Calculated properties

Crystal, System, Method, Remark, Result
an In dangling bond (backed by two As and two O) with added Cl near the interface of Al2O3 on In-terminated InAs(001), "1.0 Å into the InAs from interface 1, the upper cation-terminated (001) face of InAs against Al2O3", HISS, "one site in one model; the site was built around H, so may be tight; a lower structure may be missing; the passivant also bonds to other atoms; includes a wider rearrangement of the stack; not checked against measurements", "energy of reaction for passivation, with the atomic chemical potential fixed by Cl2 molecules and EF at the centre of the InAs band gap (negative if energy is released) 0.31 eV; passivation reaction energy (negative if exothermic) from HCl, releasing 1/2 H2, Fermi level at mid-gap of InAs 1.33 eV"
an O vacancy with added Cl near the interface of amorphous SiO2 on β-Ga2O3(-201), 1.0 Å into the β-Ga2O3 from interface 1, r2SCAN meta-GGA, one site in one model; not checked against measurements, "passivation reaction energy (negative if exothermic) exchanging atoms with Cl2 molecules (Fermi level at mid-gap of β-Ga2O3) -2.84 eV; passivation reaction energy (negative if exothermic) from HCl, releasing 1/2 H2 (Fermi level at mid-gap of β-Ga2O3) -1.87 eV"